Calculated properties

crystal  space group  system  functional  remark  ionization energy [eV]
cubic Rb₂Se  -  (111) slab, 13.8 Å thick layer  r2SCAN+rVV10  -  3.2
CdTeMoO₆  P4̄2₁m  2D form, 1 layer thick  PBE+D3(BJ)  -  8.0
Sr2PbO4-type Cd₂SnO₄  -  (010) slab, 14.9 Å thick layer  LDA  -  6.3
BiSb3S3Te3  Cm  sheet, 2 layers  HSE06@PBE  doubtful  5.4